According to vdW-DF-cx, triclinic Ag1 Bi1 Cu1 O4 (P-1) (remark: doubtful: it includes the strain energy of another functional's geometry) has a formation energy of -0.78 eV per atom.

At the r²SCAN+SOC level, Sr6Se2TeS3 (Cm) (remark: doubtful: it includes the strain energy of another functional's geometry) shows a formation energy of -2.35 eV per atom.

At the r²SCAN+SOC level, AuTlS2 (P4/mbm) shows a formation energy of -0.24 eV per atom.

According to PET-OMat-S (machine-learned potential), cubic Ga4 P1 Sb3 (P-43m) has a formation energy of -0.17 eV per atom.

At the MACE-MPA-0 (machine-learned potential) level, CaPdPtAu4 (I-4m2) shows a formation energy of -0.40 eV per atom.

At the mBEEF level, tetragonal As3 La2 Pd4 Te1 (P-4m2) (remark: doubtful: it includes the strain energy of another functional's geometry) shows a formation energy of -1.02 eV per atom.

At the GGA-PBEsol level, monoclinic As3 Sc8 Se4 (C2/m) shows a formation energy of -1.48 eV per atom.

At the rev-vdW-DF2 level, monoclinic Pt1 S1 Se5 Sn2 (Cm) shows a formation energy of -0.38 eV per atom.